Computed values

According to r2SCAN, Th segregated at the Σ9 (221)[1-10] symmetric tilt grain boundary in fcc Ir (one solute per 0.89 nm² of GB, occupying the most loosely packed Ir site) (remark: this method missed its lab check) has an energy change on moving the solute from a substitutional site in bulk Ir to the segregation site of -2.37 eV.